Crystal  Symmetry  Method  avg. NN distance at the N site (4 neighbors) [Å]
Ge1 N2 O8 Sr1  C2/m  r2SCAN  1.380